First-principles data

polar o-Hf0.5Zr0.5O2 co-doped on the cation sublattice with In (6.25%) and Ta (6.25%), stress-free, one quasi-random Hf14Zr14In2Ta2O64 cell, uniform polarization reversal with the polar and spacer layers swapping roles; DFT-LDA (remark: the same calculation in r2SCAN+rVV10 missed its lab check; another path to the same state is lower; real films switch at far lower fields); theoretical intrinsic coercivity from the steepest slope of the polarization-reversal path, forward 18.8 MV/cm; intrinsic coercive field from the maximum slope of the switching path, backward 18.5 MV/cm